First-principles data

compound & symmetry & system & method & remark & result \\
\hline
GaZn$_{2}$Au$_{2}$Sc & P$\bar{3}$m1 & (11$\bar{2}$0) surface, 8.9 Å thick & r²SCAN & - & surface formation energy 1.01 J m-2 \\
TiVCN & R3m & oxygen atom occupying a nitrogen lattice site (next to 6 Ti), 1 in every 8 substituted & r²SCAN & - & unit-cell edge length a 2.969 Å; length of lattice vector c 29.10 Å; ⟨d⟩ from the doped site to its 6 NNs 2.192 Å; volume change per atom 0.242 % \\
ordered Na$_{2}$Mg$_{0.5}$Zn$_{0.5}$Cl$_{2}$Br$_{2}$ & Immm & - & rMS-RPBEl & - & electron effective mass 0.54 m_e \\
ordered W$_{0.5}$Mo$_{1.5}$C & P2 & neutral molybdenum interstitial, 24-atom supercell, elemental reference states & PET-OMat-S (machine-learned potential) & - & ΔE$_{f}$ 6.08 eV \\
Mg2La3In & P4/mmm & - & r²SCAN & - & density of states within about 0.2 eV of the Fermi energy 1.134 states/eV per atom \\
RbSb & P212121 & (001) surface, 12.7 Å film & vdW-DF-cx & - & ionization potential 1.78 eV \\
Ag8PdZnAl2 & P4mm & middle pair & GGA-PBEsol & - & density of states within about 0.4 eV of the Fermi energy 0.299 states/eV per atom \\
MgHgSe2 & I-42d & (110) surface, 10.6 Å film & GGA-PBEsol & - & ionization potential 5.80 eV \\
Zn$_{9}$Hf$_{2}$Sc & C2/m & (100) surface, 12.5 Å thick & GGA-PBEsol & - & calculated band-gap energy 0.00 eV \\
ordered TiNiGe$_{0.5}$Si$_{0.5}$ & Pmc2$_{1}$ & (010) surface, 14.0 Å thick & GGA-PBEsol & - & work function Φ 4.00 eV \\
WIrO6 & Fm-3m & Nb substituting for W, 1 in 4 & r²SCAN & - & unit-cell edge length a 7.554 Å; ⟨d⟩ from the doped site to its 6 NNs 1.940 Å; volume change per atom 0.912 % \\
Sn$_{4}$Cu & P4/nbm & - & PBEsol+D3(BJ) & - & density of states within about 0.2 eV of the Fermi energy 0.436 states/eV per atom \\
Nb$_{3}$C$_{2}$ & R$\bar{3}$c & (0001) surface, 15.0 Å thick & v2-sregTM & - & calculated band-gap energy 0.00 eV \\
ordered Ga$_{0.6}$Al$_{0.4}$P$_{0.8}$Sb$_{0.2}$ & R3m & (11$\bar{2}$0) surface, 7.9 Å thick & HISS & - & calculated E$_{g}$^dir 2.087 eV \\
MnYSiN & - & slab cut parallel to the (100) plane, ≈7-Å-thick layer with the outermost Mn substituted by Ni, indices in the ordered crystal's lattice basis & r²SCAN & - & calculated band-gap energy 0.00 eV \\
Sn$_{6}$SiO$_{8}$ & F$\bar{4}$3m & germanium atom occupying a tin lattice site, 16.7% Ge doping & HSE & - & calculated largest E$_{g}$ near the Fermi energy 2.382 eV; calculated energy gap between occupied and unoccupied states 2.382 eV \\
bismuth trioxide & P31c & - & GGA-PBEsol & doubtful & m$_{h}$* (harmonic average over directions) 1.200 m_e \\
ordered Cd$_{0.8}$Hg$_{0.2}$Se$_{0.2}$Te$_{0.8}$ & Imm2 & (100) surface, 9.1 Å thick & mTASK & - & calculated E$_{g}$^dir 2.233 eV \\
Al3NP2 & P-4m2 & O substituting for P (site 3 of 3), 1 in 16 & r²SCAN & doubtful & net μ$_{spin}$ per cell 0.185 Bohr magnetons; maximum atom-resolved spin moment 0.003 Bohr magnetons \\
ordered CdSe$_{0.25}$Te$_{0.75}$ & Pm & neutral cadmium-on-tellurium antisite defect (site 3 of 6), 32-atom supercell, elemental reference states & r²SCAN & - & ΔE$_{f}$ 3.16 eV \\
Ta$_{2}$TiC$_{2}$ & C2/c & (110) surface, 8.8 Å thick & GGA-PBEsol & - & density of states within about 0.2 eV of the Fermi energy 0.508 states/eV per atom \\
Bi$_{2}$Ge$_{3}$O$_{9}$ & P6$_{3}$/m & beryllium atom occupying a bismuth lattice site, 1 in every 4 substituted & r²SCAN & - & unit-cell edge length a 6.943 Å; length of lattice vector c 9.997 Å; ⟨d⟩ from the doped site to its 3 NNs 1.556 Å; volume change per atom -0.592 % \\
MoW$_{2}$N$_{3}$ & P1 & - & MS-B86bl & - & density of states within about 0.4 eV of the Fermi energy 0.530 states/eV per atom \\
GaCrTaC & P$\bar{3}$m1 & - & HSE & - & calculated band-gap energy 0.00 eV \\